crystal	symmetry	system	method	remark	result
ordered InP0.4As0.4Sb0.2	I-4m2	(100) surface, 6.4 Å slab	LDA	-	ionization potential 4.89 eV
ordered Ta0.5Nb0.5P	Pc	(010) surface, 4.7 Å slab	r2SCAN	doubtful: it includes the strain energy of another functional's geometry	surface energy 2.11 J/m²
TiVGe2Si2	F222	(110) surface, 8.4 Å film	PBE	-	work function 4.10 eV
iridium platinum oxide IrPtO4	Pmmm	-	PBE	-	density 11.22 g/cm³; mean distance to the nearest neighbour 1.991 Å; lattice constant a 3.213 Å; lattice constant b 6.440 Å; lattice constant c 6.457 Å; mean distance from Ir to its 6 nearest neighbours 2.009 Å
ordered Al0.5In0.5GaO3	P-3m1	-	PBE	-	volume 11.1 Å³ per atom
Mo3AlC2	P63/mmc	-	r2SCAN	-	lattice constant a 3.049 Å; lattice constant c 18.51 Å
MgHf2O5	Cmcm	(001) surface, 10.4 Å film	PBEsol	-	ionization potential 5.43 eV
lead tin oxide PbSnO2	Imma	(110) surface, 3.9 Å slab	PBE	-	calculated smallest direct gap 1.675 eV
ordered Al0.25Ga0.75P	P-43m	-	PBE0	doubtful: it includes the strain energy of another functional's geometry	energy of mixing from AlP and GaP in the F-43m structure 1.921 meV/atom
Co-Ag compound CoAg	P-6m2	(11-20) surface, 8.1 Å slab	PBE	-	spin polarisation near the Fermi level -62.55 %; largest spin moment on one atom 1.841 μB
cesium yttrium oxide CsYO2	P63/mmc	O(i)^{0} center, 32-atom supercell, elemental reference states	MACE-MPA-0 (machine-learned potential)	-	defect formation energy 0.36 eV
Hf	P6/mmm	-	MS2	-	density of states within about 0.2 eV of the Fermi level 0.739 states/eV per atom; mean Fermi velocity 3.818 10⁵ m/s